Simulation summary

Task: estimate the DFT (r2SCAN) result for the Σ25 (710)[001] symmetric tilt grain boundary in β-Sn (remark: r2SCAN puts another bulk phase lower; may depend on the cell's size; the boundary is a wide layer).
Answer: radius of the largest interstitial hole, to the nearest nucleus 2.45 Å